First-principles data

We ran rev-vdW-DF2 on the band of the Si-O stretch of OH bonded to Si (mixed with the bend of OH bonded to Si; motion of the slab's own bonds; one mode per cell) at the reacting site after the step O-MoOCl3* + H2S → O-MoOCl2(SH)* + HCl (earlier: MoOCl4 binds at O-H and loses Cl as HCl) on Q³ α-cristobalite SiO₂(101) surface (4.9 SiOH nm⁻²) (lateral cell size 1.6 nm²) (remark: not checked against measurements; the product may have lower forms) and found that its infrared intensity per cell for polarization perpendicular to the surface is 5.2 km/mol.